Simulation summary

Crystal & Case & Method & Remark & Gibbs energy of the transition state relative to the separated reactants (2 Ge-O bonds form, Ge-Ge breaks, O-O breaks and H transfer, 25 °C) [kJ/mol] \\
\hline
aqueous oxidation of the Ge-Ge bond of GeH2(GeH3)-GeH3 (a cluster model of germanium) by peracetic acid with HF & extra explicit H2O: 3, etchant: 1 M and preassociated, oxidation: single-step & ωB97M-V/SMD//B3LYP-D4 & this method missed its lab check; probably too high, as this functional overestimates saddles with a long O-O bond & 154.8 \\